Computed values

r2SCAN+rVV10 run on Cs3PdSb (Cmcm, No. 63) finished: net moment = 0.07 μB per atom
DFT-r2SCAN run on Mn5FeSi2 (P-4m2, No. 115) finished: net moment = 0.38 μB per atom